{"formula": "reduced-density amorphous InGaZnO4 (ρ = 5.53 g cm⁻³)", "case": "O atom (bonded to 1 In and 2 Ga; 2.51 Å from the defect) at an O vacancy (charge +2; the missing O was bonded to 2 In and 2 Ga; nearest metals In at 2.3 Å, Ga at 2.5 Å, In at 2.6 Å, Ga at 3.0 Å and Ga at 3.3 Å)", "xc": "r²SCAN", "remark": "such values missed their lab check; a learned potential made the glass", "¹⁷O C_Q [MHz]": 5.01, "quadrupolar asymmetry parameter ηQ": 0.75}